crystal & symmetry & case & method & remark & result \\
\hline
Ga-doped tetragonal (P42/nmc) Hf$_{0.5}$Zr$_{0.5}$O$_{2}$ with Ga on 6.25% of cation sites and compensating vacancies on 1.56% of O sites & - & clamped to the polar phase's (111) plane at +1% biaxial strain, in its own lowest orientation, one quasi-random Hf15Zr15Ga2O63 cell & DFT (PBEsol) & not checked against measurements; the tetragonal cell is distorted, and is tetragonal only on average & direction-averaged optical permittivity 5.27 \\
O(2×1)/Mo(110) with threefold-hollow adsorption at θ_O = 0.5 & - & surface Mo atom (bonded to O and 10 Mo, and to O and C of the adsorbate; 1.2 Å below the adsorbate-free surface's top heavy atom; one of 2 alike) beside intact adsorbed tricarbonyl(1,3-cyclohexadiene)ruthenium, coverage 0.89 per nm² & r2SCAN ΔSCF on r2SCAN+rVV10 geometries & its lab check passed, but had no case like this; at best metastable, as a reacted form is lower & molybdenum 3d5/2 electron binding energy below the Fermi level after calibration against a single experimental peak 228.18 eV; Mo 3d5/2 relative binding energy (substrate line set to zero) 0.29 eV; Mo 3d5/2 CLS in the initial-state approximation, relative to the substrate peak 0.37 eV; final-state contribution to the Mo 3d5/2 core-level shift relative to the substrate peak -0.08 eV \\
NiSi & No. 62 & W diffusing by the vacancy mechanism, on Ni's site, paired with a vacancy of Ni, axes b < a < c & RPBE on r2SCAN geometries & the same calculation in r2SCAN missed its lab check & activation energy for diffusion with a frozen-in vacancy concentration 2.01 eV \\
reaction 3 IrCl(CO)3(g) + 13/4 Si2H6(g) → Ir3Si5(s) + 3/2 SiCl2(g) + 9 CO(g) + 39/4 H2(g) & - & - & CCSD(T) with measured sublimation enthalpies and rev-vdW-DF2's formation energy of the solid & - & enthalpy of reaction at 298 K -2.94 eV \\